First-principles data

PbHfO3 (P21/m), (010) surface, 6.9 Å film / LAK / electron affinity: 2.28 eV
GaSF (Pnnm), isolated sheet, thickness of 2 layers / rVV10 / electron affinity: 5.37 eV
KClF6 (R-3), (11-20) surface, 11.2 Å film / r²SCAN / electron affinity: 5.13 eV
InAlBP3 (Imm2), (010) surface, 3.7 Å thick layer / GGA-PBEsol / electron affinity: 3.97 eV
BaYb2NiO5 (Immm), (100) surface, 7.4 Å film / optPBE-vdW (remark: doubtful: the cells may be in different spin or electronic states, so their differences needn't come from the stated change; 4f levels left out) / electron affinity: 2.68 eV
ScCuSSe (C2/m), (100) surface, 12.4 Å thick layer / GGA-PBEsol / electron affinity: 4.20 eV
BaZn2Sb2 (P-3m1), (11-20) surface, 6.8 Å thick layer / optB88-vdW / electron affinity: 2.67 eV
YSiTe3 (P-31m), isolated sheet, thickness of 2 layers / optB88-vdW / electron affinity: 4.81 eV
Ag2HgGeSe2Te2 (Fmm2), (110) surface, 12.3 Å film / GGA-PBEsol (remark: doubtful: the cells may differ in a second way, such as a distortion that only some of them made, so their differences needn't come from the stated change) / electron affinity: 4.79 eV
NaAuO2 (sodium aurate) (Cmcm), (100) surface, 9.0 Å thick layer / GGA-PBEsol / electron affinity: 3.95 eV
InAl3As3Sb (P3m1), (11-20) surface, 10.4 Å thick layer / HSE06 / electron affinity: 3.71 eV
In2Ga3N3As2 (Cm), (010) surface, 3.6 Å thick layer / r²SCAN / electron affinity: 3.48 eV
Sn5HgSe6 (C2/m), (010) surface, 12.5 Å thick layer / HSE06 (remark: doubtful: this k-mesh is coarse for a metal) / electron affinity: 3.76 eV
wurtzite MgS (P63mc), (11-20) surface, 6.0 Å film / HSE06 / electron affinity: 2.58 eV
InGa3Se3S, v_Se^{0} center (next to 1 Ga and 2 In) in a sheet, 32-site supercell / rVV10 (remark: doubtful) / electron affinity: 4.36 eV
Sn2Ge2S3Se5 (Pm), isolated sheet, thickness of 3 layers / rVV10 (remark: doubtful) / electron affinity: 6.05 eV